Computed values

clean GaN(10-10) surface, ordered monolayer of the amine C10H6F17N (R-NH2 → RNH2*, R = 1H,1H,2H,2H-perfluorodecyl); rev-vdW-DF2 (remark: not checked against measurements; a small difference, which magnifies errors; at one density or more, protons moved, so the layer isn't quite the equation's product); ΔE_rxn per additional molecule for a coverage change from 2.03 to 2.43 nm⁻² (exothermic if negative) -2.7 eV; ΔE_rxn per additional molecule for a coverage change from 2.43 to 3.04 nm⁻² (exothermic if negative) -2.6 eV
bare Pt(111) surface, ordered monolayer of C6H6O (R-OH → RO* + ½ H2, R = phenyl); r2SCAN+rVV10 on rev-vdW-DF2 geometries (remark: not checked against measurements; a small difference, which magnifies errors); ΔE_rxn per additional molecule for a coverage change from 3.75 to 4.28 nm⁻² (exothermic if negative) 1.6 eV; ΔE_rxn per additional molecule for a coverage change from 4.28 to 5.00 nm⁻² (exothermic if negative) 0.3 eV
rutile SnO2, clean (110) surface, ordered monolayer of the alcohol C18H38O (R-OH → RO* + H*, R = octadecyl, H* on a surface anion); optB88-vdW on rev-vdW-DF2 geometries (remark: not checked against measurements; sensitive to the slab's thickness; a small difference, which magnifies errors; at one density or more, protons moved, so the layer isn't quite the equation's product); ΔE_rxn per additional molecule for a coverage change from 3.11 to 4.66 nm⁻² (exothermic if negative) -2.9 eV
rutile TiO2, clean (110) surface, ordered monolayer of the carboxylic acid C8H8O2 (R-COOH → RCOO* + H*, R = benzyl, H* on a surface anion); rev-vdW-DF2 (remark: not checked against measurements; sensitive to the slab's thickness; a small difference, which magnifies errors); ΔE_rxn per additional molecule for a coverage change from 2.61 to 3.49 nm⁻² (exothermic if negative) -1.5 eV
bare Mo(110) surface, ordered monolayer of the carboxylic acid C12H22O2 (R-COOH → RCOO* + ½ H2, R = undec-10-enyl); rev-vdW-DF2 (remark: not checked against measurements; a small difference, which magnifies errors; at one density or more, a carboxylate has bent over, and binds through its carbon too); ΔE_rxn per additional molecule for a coverage change from 3.58 to 4.09 nm⁻² (exothermic if negative) -2.8 eV; ΔE_rxn per additional molecule for a coverage change from 4.09 to 4.77 nm⁻² (exothermic if negative) -3.1 eV
bare Ir(111) surface, ordered monolayer of the phosphonic acid C6H7O3P (R-PO(OH)2 → RPO3H* + ½ H2, R = phenyl); BEEF-vdW on rev-vdW-DF2 geometries (remark: not checked against measurements; a thicker slab probably binds a little more strongly; a small difference, which magnifies errors); ΔE_rxn per additional molecule for a coverage change from 3.93 to 4.49 nm⁻² (exothermic if negative) 0.6 eV; ΔE_rxn per additional molecule for a coverage change from 4.49 to 5.24 nm⁻² (exothermic if negative) 0.9 eV
clean RuAl(110) surface, ordered monolayer of the amine C18H39N (R-NH2 → RNH2*, R = octadecyl); optB88-vdW on rev-vdW-DF2 geometries (remark: not checked against measurements; r2SCAN+rVV10's magnetism here may be an artefact; a small difference, which magnifies errors); ΔE_rxn per additional molecule for a coverage change from 3.19 to 3.99 nm⁻² (exothermic if negative) -2.7 eV; ΔE_rxn per additional molecule for a coverage change from 3.99 to 5.32 nm⁻² (exothermic if negative) -2.6 eV
clean Cu2O(111) surface, ordered monolayer of the amine C10H6F17N (R-NH2 → RNH2*, R = 1H,1H,2H,2H-perfluorodecyl); optB88-vdW on rev-vdW-DF2 geometries (remark: not checked against measurements; a non-stoichiometric surface may be more stable; a small difference, which magnifies errors; at one density or more, includes a rearrangement of the surface; at one density or more, the reference surface relaxed to a lower form); ΔE_rxn per additional molecule for a coverage change from 1.61 to 2.15 nm⁻² (exothermic if negative) -2.2 eV
bare Ta(110) surface, ordered monolayer of the carboxylic acid C7H5F9O2 (R-COOH → RCOO* + ½ H2, R = 1H,1H,2H,2H-perfluorohexyl); optB88-vdW on rev-vdW-DF2 geometries (remark: not checked against measurements; a small difference, which magnifies errors; at one density or more, a carboxylate has bent over, and binds through its carbon too); ΔE_rxn per additional molecule for a coverage change from 2.61 to 3.26 nm⁻² (exothermic if negative) -5.5 eV; ΔE_rxn per additional molecule for a coverage change from 3.26 to 3.72 nm⁻² (exothermic if negative) -2.4 eV
clean AlN(10-10) surface, ordered monolayer of the phosphonic acid C7H9O3P (R-PO(OH)2 → RPO3H* + H*, R = benzyl, H* on a surface anion); BEEF-vdW on rev-vdW-DF2 geometries (remark: not checked against measurements; a small difference, which magnifies errors; at one density or more, protons moved, so the layer isn't quite the equation's product; at one density or more, the molecules pull a cation off the surface, and may etch it); ΔE_rxn per additional molecule for a coverage change from 3.24 to 4.32 nm⁻² (exothermic if negative) -2.9 eV
bare tetragonal SrTiO3(001), SrO-ended, ordered monolayer of the carboxylic acid C7H6O2 (R-COOH → RCOO* + H*, R = phenyl, H* on a surface anion); BEEF-vdW on rev-vdW-DF2 geometries (remark: not checked against measurements; a small difference, which magnifies errors); ΔE_rxn per additional molecule for a coverage change from 2.20 to 3.30 nm⁻² (exothermic if negative) -1.7 eV; ΔE_rxn per additional molecule for a coverage change from 3.30 to 4.95 nm⁻² (exothermic if negative) -1.3 eV
Si(111), with one OH on each top Si atom, ordered monolayer of the silanetriol C4H12O3Si (O-H* + R-Si(OH)3 → O-Si(OH)2R* + H2O, R = butyl); r2SCAN+rVV10 on rev-vdW-DF2 geometries (remark: not checked against measurements; the silanes aren't cross-linked; a small difference, which magnifies errors); ΔE_rxn per additional molecule for a coverage change from 3.13 to 3.91 nm⁻² (exothermic if negative) -1.0 eV
bare CoSi2(111), ending in a Si-Co-Si trilayer, ordered monolayer of the thiol C18H38S (R-SH → RS* + ½ H2, R = octadecyl); rev-vdW-DF2 (remark: not checked against measurements; a small difference, which magnifies errors); ΔE_rxn per additional molecule for a coverage change from 3.28 to 4.10 nm⁻² (exothermic if negative) -2.4 eV; ΔE_rxn per additional molecule for a coverage change from 4.10 to 5.47 nm⁻² (exothermic if negative) 2.7 eV
bare Au(111) surface, ordered monolayer of the phosphonic acid C11H23O3P (R-PO(OH)2 → RPO3H* + ½ H2, R = undec-10-enyl); BEEF-vdW on rev-vdW-DF2 geometries (remark: not checked against measurements; without the herringbone reconstruction; a small difference, which magnifies errors); ΔE_rxn per additional molecule for a coverage change from 3.43 to 3.92 nm⁻² (exothermic if negative) 0.1 eV; ΔE_rxn per additional molecule for a coverage change from 3.92 to 4.58 nm⁻² (exothermic if negative) -0.8 eV
clean RuO2(110) surface, ordered monolayer of the thiol C18H38S (R-SH → RS* + H*, R = octadecyl, H* on a surface anion); BEEF-vdW on rev-vdW-DF2 geometries (remark: not checked against measurements; r2SCAN+rVV10's magnetism here may be an artefact; a small difference, which magnifies errors; at one density or more, without spin, though the layer may be magnetic); ΔE_rxn per additional molecule for a coverage change from 2.55 to 3.40 nm⁻² (exothermic if negative) -2.3 eV; ΔE_rxn per additional molecule for a coverage change from 3.40 to 5.10 nm⁻² (exothermic if negative) -2.2 eV
clean NiAl(110) surface, ordered monolayer of the carboxylic acid C5H10O2 (R-COOH → RCOO* + ½ H2, R = butyl); r2SCAN+rVV10 on rev-vdW-DF2 geometries (remark: not checked against measurements; a small difference, which magnifies errors); ΔE_rxn per additional molecule for a coverage change from 3.46 to 4.33 nm⁻² (exothermic if negative) -1.9 eV
bare Cu(100) surface, ordered monolayer of the carboxylic acid C8H8O2 (R-COOH → RCOO* + ½ H2, R = benzyl); rev-vdW-DF2 (remark: not checked against measurements; a small difference, which magnifies errors); ΔE_rxn per additional molecule for a coverage change from 3.94 to 4.51 nm⁻² (exothermic if negative) -1.0 eV; ΔE_rxn per additional molecule for a coverage change from 4.51 to 5.26 nm⁻² (exothermic if negative) 0.0 eV
bare TiC(100), ordered monolayer of the amine C12H27N (R-NH2 → RNH2*, R = dodecyl); rev-vdW-DF2 (remark: not checked against measurements; a small difference, which magnifies errors); ΔE_rxn per additional molecule for a coverage change from 3.57 to 4.29 nm⁻² (exothermic if negative) -1.4 eV; ΔE_rxn per additional molecule for a coverage change from 4.29 to 5.36 nm⁻² (exothermic if negative) -1.5 eV
bare WC(0001), ending in W, ordered monolayer of the phosphonic acid C4H11O3P (R-PO(OH)2 → RPO3H* + ½ H2, R = butyl); optB88-vdW on rev-vdW-DF2 geometries (remark: not checked against measurements; a small difference, which magnifies errors); ΔE_rxn per additional molecule for a coverage change from 3.42 to 3.90 nm⁻² (exothermic if negative) -4.3 eV; ΔE_rxn per additional molecule for a coverage change from 3.90 to 4.55 nm⁻² (exothermic if negative) -4.5 eV